DFT results

Formula	System	Functional	Remark	Result
a Si vacancy near the interface of pseudomorphic Si0.5Ge0.5 on Si(001)	0.7 Å into the Si from interface 1, at a site bonded to 1 Ge + 3 Si	HSE	one site in one model; one charge is only metastable; this method missed its lab check	thermodynamic charge-state transition energy (+2/+1) from the valence band top of Si0.5Ge0.5 -0.41 eV; thermodynamic transition level (+2/+1), energy below the conduction band edge of Si0.5Ge0.5 1.14 eV; Fermi energy relative to the Si VBM at which charge states +2 and +1 are equally stable 0.11 eV; E_c − E(+2/+1), Si 1.02 eV
an O vacancy near the interface of SiO2 on Si0.5Ge0.5(001) strained to Si	2.7 Å into the amorphous SiO2 from interface 1, at a site bonded to 2 Si	TASK	one site in one model; one charge is only metastable; the same calculation in HSE06 missed its lab check	thermodynamic charge-state transition energy (+1/0) from the valence band top of Si0.5Ge0.5 -3.45 eV